Calculated properties

Crystal; Symmetry; System; Theory; Result
Ti3F6Br4Cl2; C2/m; -; PET-MAD-S 1.6+D3(BJ) (machine-learned potential); largest normal-mode wavenumber at the simulation cell's Brillouin-zone center 582.2 1/cm
In2Ga2Sb3P; R3m; -; GGA-PBE; largest normal-mode wavenumber at the simulation cell's Brillouin-zone center 303.9 1/cm
AlGaSb2; P-4m2; -; PBE+D3(BJ); "largest normal-mode wavenumber at the simulation cell's Brillouin-zone center 330.0 1/cm; formation energy referenced to the F-43m phases of GaSb and AlSb 2.811 meV/atom"
SnSi5; P2/m; -; GGA-PBEsol; largest normal-mode wavenumber at the simulation cell's Brillouin-zone center 491.6 1/cm
KLiBi2O6; R32; -; GGA-PBEsol; largest normal-mode wavenumber at the simulation cell's Brillouin-zone center 641.9 1/cm
Ca3Ag3Sb2As; P-62m; -; GGA-PBEsol; largest normal-mode wavenumber at the simulation cell's Brillouin-zone center 224.5 1/cm
LiNaS; F-43m; -; GGA-PBE; largest normal-mode wavenumber at the simulation cell's Brillouin-zone center 353.8 1/cm
CsKNa2Se2; P-4m2; -; r²SCAN; largest normal-mode wavenumber at the simulation cell's Brillouin-zone center 162.3 1/cm
SnSiO4; F222; -; SevenNet-l3i5+D3(BJ) (machine-learned potential); largest normal-mode wavenumber at the simulation cell's Brillouin-zone center 1154 1/cm
CsTlAgTiF6; F-43m; -; SevenNet-l3i5 (machine-learned potential); largest normal-mode wavenumber at the simulation cell's Brillouin-zone center 550.0 1/cm
HfZrTaNb2N5; Imm2; -; SevenNet-0 (machine-learned potential); largest normal-mode wavenumber at the simulation cell's Brillouin-zone center 506.7 1/cm
HfSnO4; I41/amd; -; MACE-MPA-0 (machine-learned potential); largest normal-mode wavenumber at the simulation cell's Brillouin-zone center 819.6 1/cm
NaCdGa2; Fm-3m; -; GGA-PBE; "largest normal-mode wavenumber at the simulation cell's Brillouin-zone center 184.3 1/cm; VRH Poisson's ratio 0.412"
Al2InGa3As6; Cm; -; MACE-MPA-0+D3(BJ) (machine-learned potential); "largest normal-mode wavenumber at the simulation cell's Brillouin-zone center 355.5 1/cm; formation energy referenced to the R3m phases of InGaAs2 and AlGaAs2 2.264 meV/atom"
Ti3Zr3N4; Cm; -; PET-OMat-S (machine-learned potential); largest normal-mode wavenumber at the simulation cell's Brillouin-zone center 567.1 1/cm
SbI3; -; sheet; GGA-PBEsol; largest normal-mode wavenumber at the simulation cell's Brillouin-zone center 181.4 1/cm